When thortveitite-type Mg2As2O7 (C2/m) is calculated with r²SCAN, the calculated Kane parameter E$_{p}$ for the transition across the lowest direct bandgap is 2.07 eV.
We ran r²SCAN on samarium nickel antimonide (SmNi2Sb2) (P4/nmm) and found that its average screening contribution to the Ni 2p3/2 shift is -0.03 eV.
When monoclinic LiBiCl$_{4}$ (P2/c, #13) is calculated with r2SCAN+rVV10, the min. optical phonon freq. (Γ point) is 46 1/cm, the max. Gamma-point phonon frequency (incl. LO/TO splitting) is 316 1/cm and the mean infrared-active phonon frequency is 112 1/cm.
When monoclinic Ga$_{3}$AlS$_{4}$ (P2$_{1}$/m, #11) is calculated with r²SCAN, the E$_{form}$ is -0.85 eV atom⁻¹.
We ran r2SCAN+D4 on tetragonal LaBiO$_{2}$Cl$_{2}$ (P4/nmm, #129) and found that its min. optical phonon freq. (Γ point) is 19 1/cm and its max. Gamma-point phonon frequency (incl. LO/TO splitting) is 536 1/cm.
We ran r²SCAN on Li8PtO6 (R-3) and found that its density ρ is 4.59 g/cm3, its decomposition energy (negative if stable) is -9 meV atom⁻¹ and its cohesive energy per atom is 4.15 eV atom⁻¹.
We ran GGA-PBEsol on hexagonal MnNiGa and found that its lowest principal resistivity ρ$_{min}$ at 300 K (phonon scattering only) is 9.78 micro-ohm cm, its average phonon-limited current spin polarization is 61 %, its unsigned mean current spin polarisation with phonon scattering alone is 61 % and its maximum spin polarization of the phonon-limited current over all directions is 79 %.
When monoclinic PO$_{2}$ (Cc, #9) is calculated with HSE, the net magnetic moment μ is 0.00 μB per atom.
We ran r²SCAN on orthorhombic Tl$_{3}$VO$_{4}$ (Imm2, #44) and found that its hole effective mass in the heaviest direction is 1.78 m₀, its VB1–VB2 splitting at the VBM is 1.31 eV, its minimum CB to CB+1 separation ΔE$_{min}$ around the CBM is 0.28 eV and its minimum VB1–VB2 splitting over states near the VBM is 1.03 eV.
When rhombohedral Tl$_{3}$In$_{2}$Cl$_{7}$ (R3, #146) is calculated with optB86b-vdW, the density ρ is 4.45 g/cm3 and the decomposition energy (negative if stable) is 114 meV atom⁻¹.
We ran r2SCAN+U+rVV10 on cubic Cs$_{2}$NiVBr$_{6}$ (Fm$\bar{3}$m, #225) and found that its calculated band gap is 1.00 eV.
When LiTlI2 (I4/mcm) (element: Tl) is calculated with PBEsol, harmonic, the softest optical mode frequency at q = 0 in GGA-PBEsol (negative if unstable) is 24 1/cm, the PBEsol maximum zone-center phonon frequency without the nonanalytic term is 295 1/cm, the lowest cell-doubling zone-boundary phonon frequency from PBEsol (imaginary frequencies given as negative) is 20 1/cm, the PBEsol minimum phonon frequency ω$_{min}$ (negative if imaginary, otherwise set to 0) is 0 1/cm, the maximum phonon frequency (PBEsol) is 313 1/cm and the centroid of the PBEsol phonon density of states is 102 1/cm.
We ran r2SCAN+U on monoclinic LiMg$_{2}$F$_{5}$ (C2/m, #12) and found that its V/N is 10.6 Å³ per atom.
We ran r2SCAN with independent particles and HSE06's gap, at 589 nm on tetragonal Li$_{2}$CuNbS$_{4}$ (P$\bar{4}$2m, #111) and found that its birefringence Δn at 589 nm for a photon energy below the direct gap is 0.244 and its real part of the refractive index at 589 nm (provided the direct gap exceeds the photon energy) is 2.22.
When trigonal K$_{3}$Nb$_{3}$O$_{6}$(BO$_{3}$)$_{2}$ (P31m, #157) is calculated with r²SCAN, the density ρ is 3.82 g/cm3, the decomposition energy (negative if stable) is -10 meV atom⁻¹ and the cohesive energy per atom is 6.14 eV atom⁻¹.
We ran r2SCAN, averaged at 300 K on double perovskite Ba$_{2}$MgTeO$_{6}$ and found that its average effective mass of holes is 2.12 m₀.
We ran r2SCAN+rVV10 on tetragonal MgIn$_{2}$Se$_{4}$ (I$\bar{4}$, #82) and found that its static relative permittivity is 9.0.
When hexagonal SrYbIn$_{4}$ (P$\bar{6}$m2, #187) is calculated with r²SCAN, the net magnetic moment μ is 0.00 μB per atom.
We ran vdW-DF-cx on InTaS2 (P63/mmc) and found that its E$_{form}$ is -0.94 eV atom⁻¹.
We ran HSE on orthorhombic RbBaInAs$_{2}$ (Ima2, #46) and found that its E$_{form}$ is -0.78 eV atom⁻¹.
When zinc-blende MnSe is calculated with r2SCAN+rVV10, the density ρ is 4.53 g/cm3, the decomposition energy (negative if stable) is 24 meV atom⁻¹ and the cohesive energy per atom is 3.99 eV atom⁻¹. When MnSe (Fm-3m) is measured, the density is 5.45 g/cm³ and the cohesive energy is 3.52 eV per atom (heats of formation).
We ran PBEsol, Reuss's bound at 300 K on Hf2Ti4CN (Immm) and found that its B$_{R}$ (300 K, PBEsol) is 142 GPa.
When Mg4PdAg2Bi (P4/mmm) is calculated with r²SCAN, the V/N is 19.4 Å³ per atom.
We ran HSE on K2Se (Pnma) and found that its calculated band gap is 2.88 eV.